Computed values

At the ωB97X-D3(BJ) level, gaseous PHBr2 (name: dibromophosphine) shows a harmonic vibrational wavenumber (mode 1 of 6, in increasing order) of 128 cm^-1, a harmonic vibrational wavenumber (mode 2 of 6, in increasing order) of 417 cm^-1, a harmonic vibrational wavenumber (mode 3 of 6, in increasing order) of 433 cm^-1, a harmonic vibrational wavenumber (mode 4 of 6, in increasing order) of 822 cm^-1, a harmonic vibrational wavenumber (mode 5 of 6, in increasing order) of 884 cm^-1 and a harmonic vibrational wavenumber (mode 6 of 6, in increasing order) of 2455 cm^-1.
At the PBEsol + Boltzmann transport level, SrPt3Al2 in P6/mmm (remark: the same calculation in r2SCAN missed its lab check; the lattice has imaginary phonons at 295 K in one or more functionals) shows a phonon-limited electrical resistivity along a at 373 K of 34.2 μΩ·cm, a ρ_c(373 K), phonon-limited of 6.47 μΩ·cm and a direction-averaged phonon-limited resistivity at 373 K of 14.1 μΩ·cm.
At the r2SCAN+rVV10 level, a surface O atom (bonded to Si, and to Si of the adsorbate; 0.4 Å below the adsorbate-free surface's top heavy atom) beside the adsorbed product of the step O-H* + SiH2I2 → O-SiH2I* + HI on amorphous SiO2 with a surface OH density of 4.1 nm⁻² (at a coverage of 0.69/nm²) (remark: one small patch, and a learned potential made the glass; the surface is metastable, as it has a lower form; the product may have lower forms) shows a r(O-Si) of 1.61 Å and an oxygen–silicon bond distance to the adsorbate of 1.62 Å.
At the transition-state theory on HSE06-D3(BJ)//r2SCAN+rVV10 level, the reaction [C5H7O2]* + Hf(NMe2)4 → NMe2* + [C5H7O2]Hf(NMe2)3* (Hf(NMe2)4 = tetrakis(dimethylamido)hafnium) at a full inhibitor layer of acetylacetone (enol) (bound by Hacac + OH* → C5H7O2* + H2O; 2.8 per nm²) on Cu2O(100) with 5.6 bridging OH per 100 Å² (model for the native oxide on copper) (1.43 nm² surface unit cell, gas-phase pressure of 10 Pa) (remark: not checked against measurements; a surface atom is drawn up, over an unknown barrier; from a constrained structure, not a true saddle; in the adsorbed product the ligand only bridges to the surface; with estimated vibrations) shows a lg(k_rev/s⁻¹), T = 250 °C of 0.1.